MACE-MPA-0 (machine-learned potential) run on Pt8B3C [P4/mmm, No. 123] finished: formation energy from the elements = 0.21 eV per atom
N12 run on Sc3SnTe2 [Immm, No. 71] finished: formation energy from the elements = -0.89 eV per atom
PET-MAD-S 1.6 (machine-learned potential) run on ordered Sc2In0.5Al0.25Ga0.25 [Imm2, No. 44] finished: formation energy from the elements = -0.46 eV per atom
r²SCAN+rVV10 run on La6Te4SO [C2/m, No. 12] finished: formation energy from the elements = -2.07 eV per atom
vdW-DF3-opt2 run on Hf2SnS3Se3 [R3, No. 146] finished: formation energy from the elements = -1.13 eV per atom
HSE06 run on NbAsP [C2/m, No. 12] finished: formation energy from the elements = -0.74 eV per atom
optB88-vdW run on monoclinic GeAs finished: formation energy from the elements = -0.06 eV per atom
optB88-vdW run on Mo4AuC2As [P-6m2] (remark: doubtful: it includes the strain energy of another functional's geometry) finished: formation energy from the elements = -0.02 eV per atom